| compound | space group | system | functional | result |
|---|---|---|---|---|
| Ti5NbC5 | C2/m | (010) surface | r2SCAN | work function 3.87 eV |
| ZrSn$_{2}$Se$_{4}$ | Pbam, #55 | - | r2SCAN+rVV10 | volume per atom 28.6 Å³/atom |
| CoAl2 | Fd-3m | - | r2SCAN | gravimetric F$_{2}$ uptake in the first step 50.5 % |
| CaZrN$_{2}$ | I4$_{1}$/amd, #141 | temperature: 1600 | PET-MAD corrected by r2SCAN, by heating in classical dynamics | T$_{s}$ (first symmetry-changing transition of the MD-averaged structure, DFT-corrected ML potential) 700 K |